1. KClF6 (R-3, rhombohedral): r²SCAN0 theoretical largest spacing between adjacent energy levels near the Fermi level 5.321 eV, theoretical E_LUMO − E_HOMO 5.321 eV
2. TiSnSe4 (P2/c, monoclinic): rVV10 (remark: doubtful: it relaxed to a cell whose proportions differ from the given one's by over 8%) cell volume per atom 25.1 A^3/atom
3. ZrTi2Te4 (C2/m, monoclinic): DFT (PBEsol) DOS within ~0.2 eV of EF 0.667 states/eV per atom
4. AlB2-type YB2, Rh dopant on an Y site, sublattice concentration 1/8: HSE06 hybrid DFT DOS within ~0.4 eV of EF 0.184 states/eV per atom